Calculated properties

| crystal | symmetry | case | method | remark | result |
|---|---|---|---|---|---|
| Ba2In6BiSb | Amm2 | - | HSE06 hybrid DFT | - | N(E) within ~0.2 eV of E_F 0.339 states/eV per atom |
| La4Pd2Zn2BC | #139 | -2.4% strain applied along the [100] axis | rVV10 | - | N(E) within ~0.2 eV of E_F 0.669 states/eV per atom |
| BaZnGaSi2 | I-4m2 | - | r²SCAN+SOC | - | N(E) within ~0.2 eV of E_F 0.189 states/eV per atom |
| CaZnSn | #186 | external pressure of 1.5 GPa | OFR2 | - | N(E) within ~0.2 eV of E_F 0.095 states/eV per atom |
| LaYGa2Ge2 | P-3m1 | - | rev-vdW-DF2 | doubtful: the cell's symmetry or starting geometry may have kept it from a lower structure | N(E) within ~0.2 eV of E_F 0.312 states/eV per atom |
| MoRu3Si2 | #123 | - | HSE12s | - | N(E) within ~0.2 eV of E_F 0.273 states/eV per atom |
| NiCuPb2 | #164 | in the NiCuSb2 lattice | HSE06 hybrid DFT | - | N(E) within ~0.2 eV of E_F 0.309 states/eV per atom; mean magnitude of the group velocity on the Fermi surface 11.55 10⁵ m/s |
| ZrTiZn4 | #47 | - | HSE03 | - | N(E) within ~0.2 eV of E_F 0.603 states/eV per atom |